First-principles data

Calculations on the ligand transfer F* + HCl → Cl* + HF, which hands Cl to a top Y atom (originally bonded to 8 F) on (010) surface of YF₃ (1.66 nm² surface cell) with r²SCAN+rVV10 (remark: this method missed its lab check on barriers; a lower path may exist; a more strongly bound state lies off this path) yield an overall barrier (largest rise from any state to a later one, desorption included) of 0.64 eV.
Calculations on the reaction O-H* + Hf(NMe2)4 → O-Hf(NMe2)3* + HNMe2 (first ligand exchange) on a-InGaZnO₄ surface, OH coverage 6.9 nm⁻² (1.16 nm² surface cell) with RPBE//r²SCAN+rVV10 (remark: r2SCAN+rVV10 missed its lab check on barriers; a barrierless path may exist; a higher saddle may lie on the way; a lower path may exist; one patch of a glass that a learned potential made; the path ends above the lowest product, and the step's own rise may be far lower) yield an overall barrier (largest rise from any state to a later one, desorption included) of 1.48 eV.
With rev-vdW-DF2//r²SCAN+rVV10, we obtain for the ligand transfer F* + SiCl2(CH3)2 → Cl* + SiFCl(CH3)2, which hands Cl to a top Zn atom (originally bonded to 4 F and 1 O) on F-terminated wurtzite ZnO(10-10) with 11.9 F/nm² (1.34 nm² surface cell) (remark: r2SCAN+rVV10 missed its lab check on barriers; a higher saddle may lie on the way; a more strongly bound state lies off this path; the surface is metastable, as it has a lower form) an overall barrier (largest rise from any state to a later one, desorption included) of 0.55 eV.
Calculations on inward diffusion of F at the stepped Rh(211) surface (1.4 F atoms/nm², from its most stable site on the surface to that up to 2.15 Å deep) with BEEF-vdW on rescaled rev-vdW-DF2 geometries (remark: not checked against measurements; the saddle leads to a state with a displaced host atom) yield an overall barrier (without zero-point energy) of 4.01 eV.
With r²SCAN+rVV10, we obtain for the ligand transfer F* + Zn(C2H5)2 → C2H5* + ZnF(C2H5), which hands C2H5 to a top Li atom (originally bonded to 5 F) on (100) surface of LiF (1.18 nm² surface cell) (remark: this method missed its lab check on barriers; a higher saddle may lie on the way; no saddle was found) an overall barrier (largest rise from any state to a later one, desorption included) of 3.05 eV.
Calculations on outward migration of nitrogen at the Al/Ni-terminated (110) surface of NiAl (subsurface (up to 2.15 Å deep) → surface, most stable site of each, for the weakest-bound N at 5.7 atoms/nm² (4/cell), others still adsorbed) with rev-vdW-DF2 (remark: not checked against measurements) yield an overall barrier (without zero-point energy) of 0.97 eV, a zero-point correction to the barrier of -0.02 eV and a rate prefactor (300 °C) of 7.4e+12 s⁻¹.
With r²SCAN+rVV10 on rescaled rev-vdW-DF2 geometries, we obtain for outward migration of fluorine at the Si/Ti-terminated (210) surface of TiSi (axes b < c < a, the most weakly bound atom of an adsorbed layer of 5.1 F atoms/nm² (5 per cell), with the others left on the surface, from its most stable site up to 2.15 Å deep to that on the surface) (remark: not checked against measurements) an overall barrier (without zero-point energy) of 0.43 eV.
With rev-vdW-DF2, we obtain for penetration of atomic nitrogen into the silicon-terminated (021) surface of ZrSi₂ (axes c < a < b, the most weakly bound atom of an adsorbed layer of 4.9 N atoms/nm² (3 per cell), with the others left on the surface, from its most stable site up to 2.58 Å deep to that 2.58 to 5.16 Å deep) (remark: not checked against measurements; a lower route may have been missed) an overall barrier (without zero-point energy) of 2.38 eV, a zero-point correction to the barrier of -0.03 eV and a rate prefactor (300 °C) of 9.9e+12 s⁻¹.
With BEEF-vdW on rescaled rev-vdW-DF2 geometries, we obtain for penetration of atomic sulfur into the silicon-terminated (10-12) surface of TaSi₂ (S at 1.0 at./nm², from its strongest binding site on the surface to its strongest within 2.15 Å below it) (remark: not checked against measurements; a lower route may have been missed) an overall barrier (without zero-point energy) of 6.14 eV.
With r²SCAN+rVV10 on rescaled rev-vdW-DF2 geometries, we obtain for subsurface O migration toward the (10-11) surface of Ru (subsurface (up to 2.15 Å deep) → surface, most stable site of each, for the weakest-bound O at 4.5 atoms/nm² (3/cell), others still adsorbed) (remark: not checked against measurements) an overall barrier (without zero-point energy) of 0.39 eV.
With HSE06-D3(BJ)//r²SCAN+rVV10, we obtain for the ligand transfer F* + SiHCl(CH3)2 → H* + SiFCl(CH3)2, which hands H to a top Al atom (originally bonded to 2 O and 2 F) on α-Al₂O₃(0001) slab with a fluorinated surface holding 10.2 F per nm² (1.37 nm² surface cell) (remark: r2SCAN+rVV10 missed its lab check on barriers; a more strongly bound state lies off this path; the starting site has a lower form) an overall barrier (largest rise from any state to a later one, desorption included) of 0.82 eV.
With r²SCAN+rVV10 on rescaled rev-vdW-DF2 geometries, we obtain for outward diffusion of N at the ferromagnetic Ni(111) surface (2.1 N atoms/nm², from the lowest-energy site at a depth of 2.15–4.3 Å to the lowest-energy site within 2.15 Å below the surface) (remark: the same calculation in rev-vdW-DF2 missed its lab check) an overall barrier (without zero-point energy) of 1.73 eV.
Calculations on the etch step (*Si)(*SiH)2Si• + F2(g) → (*Si)(*SiH)2SiF + F(g) (the dangling bond taking F from F2) on Si(110) surface with each topmost Si atom bonded to one H atom (1.25 nm² surface cell) with rev-vdW-DF2//r²SCAN+rVV10 (remark: r2SCAN+rVV10 missed its lab check on barriers; no saddle was found; other bonds change too; semilocal DFT tends to lower or remove radicals' barriers) yield an overall barrier (largest rise from any state to a later one, desorption included) of 3.80 eV.
Calculations on inward diffusion of P at the Co/Si-terminated CoSi2(110) surface (1.2 P atoms/nm², from its most stable site on the surface to that up to 2.15 Å deep) with BEEF-vdW on rescaled rev-vdW-DF2 geometries (remark: not checked against measurements; the saddle leads to a state with a displaced host atom) yield an overall barrier (without zero-point energy) of 3.33 eV.
Calculations on the reaction O-Mo(NtBu)2(NMe2)* → O-Mo(NtBu)(NMe2)(NH)* + Me2C=CH2 (alkene elimination; following O-H* + Mo(NtBu)2(NMe2)2 → O-Mo(NtBu)2(NMe2)* + HNMe2; the grafted Mo is bonded to one O of the surface) on α-cristobalite SiO₂(101) with 4.9 single Si-OH groups per nm² (1.63 nm² surface cell) with rev-vdW-DF2//r²SCAN+rVV10 (remark: not checked against measurements; a lower path may exist; the path ends above the lowest product, and the step's own rise may be far lower) yield an overall barrier (largest rise from any state to a later one, desorption included) of 2.15 eV.
Calculations on subsurface O migration toward the (0001) surface of Ti (O coverage 1.9 nm⁻², lowest-energy subsurface site (depth ≤ 2.15 Å) → lowest-energy adsorption site) with rev-vdW-DF2 (remark: this method missed its lab check; magnetic, but relaxed without spin) yield an overall barrier (without zero-point energy) of 0.90 eV, a zero-point correction to the barrier of -0.04 eV and a rate prefactor (300 °C) of 1.1e+13 s⁻¹.
Calculations on the etch step *AlF2 + *N + HF(g) + H2O(g) → *AlF2-F + *N-H + H2O(g) (HF splitting its H-F bond over AlF2 and N, with H2O as the proton's relay) on AlN(0001), with three F for every four top Al atoms (1.00 nm² cell) with rev-vdW-DF2//r²SCAN+rVV10 (remark: not checked against measurements; a barrierless path may exist; a higher saddle may lie on the way; a lower path may exist; other bonds change too; the polar slab has an unscreened field; the saddle covers only a later part of the step) yield an overall barrier (largest rise from any state to a later one, desorption included) of 3.69 eV.
With rev-vdW-DF2, we obtain for outward migration of H at the Si-terminated (10-11) surface of hexagonal MoSi₂ (subsurface (up to 2.15 Å deep) → surface, most stable site of each, for the weakest-bound H at 9.8 atoms/nm² (7/cell), others still adsorbed) (remark: not checked against measurements) an overall barrier (without zero-point energy) of 0.16 eV, a zero-point correction to the barrier of -0.03 eV and a rate prefactor (300 °C) of 9.4e+12 s⁻¹.
With BEEF-vdW on rescaled rev-vdW-DF2 geometries, we obtain for subsurface F migration toward the (111) surface of Mo (1.9 F atoms/nm², from the lowest-energy site at a depth of 2.15–4.3 Å to the lowest-energy site within 2.15 Å below the surface) (remark: not checked against measurements) an overall barrier (without zero-point energy) of 0.33 eV.
With RPBE on rescaled rev-vdW-DF2 geometries, we obtain for S diffusion into the Ta(110) surface (S at 1.6 at./nm², from its strongest binding site on the surface to its strongest within 2.15 Å below it) (remark: not checked against measurements; the saddle leads to a state with a displaced host atom) an overall barrier (without zero-point energy) of 3.40 eV.
With HSE06-D3(BJ)//r²SCAN+rVV10 with a ωB97M-V cluster correction, we obtain for the reaction N-H* + Sn(iPr)(NMe2)3 → N-Sn(iPr)(NMe2)2* + HNMe2 (first ligand exchange) on β-Si3N4(0001) with 6.0 NH2 and 6.0 NH per nm² (1.50 nm² cell) (remark: r2SCAN+rVV10 missed its lab check on barriers; includes a rearrangement after desorption) an overall barrier (largest rise from any state to a later one, desorption included) of 1.19 eV.
Calculations on the ligand transfer F* + SiI4 → I* + SiFI3, which hands I to a top Hf atom (originally bonded to 6 F) on (100) surface of HfF₄ (1.52 nm² surface cell) with ωB97M-V//r²SCAN+rVV10 (remark: r2SCAN+rVV10 missed its lab check on barriers; the product has a lower form) yield an overall barrier (largest rise from any state to a later one, desorption included) of 0.97 eV.
Calculations on C out-diffusion at the Al-terminated θ-CuAl₂(001) surface (1.4 C atoms/nm², from the lowest-energy site at a depth of 2.15–5 Å to the lowest-energy site within 2.15 Å below the surface) with rev-vdW-DF2 (remark: not checked against measurements) yield an overall barrier (without zero-point energy) of 0.55 eV, a zero-point correction to the barrier of -0.03 eV and a rate prefactor (300 °C) of 7.2e+12 s⁻¹.
With r²SCAN+rVV10, we obtain for the ligand transfer F* + B(CH3)3 → CH3* + BF(CH3)2, which hands CH3 to a top Ga atom (originally bonded to 5 F) on GaF₃(01-12), fivefold site (2.01 nm² surface cell) (remark: this method missed its lab check on barriers; a lower path may exist; a more strongly bound state lies off this path) an overall barrier (largest rise from any state to a later one, desorption included) of 1.16 eV.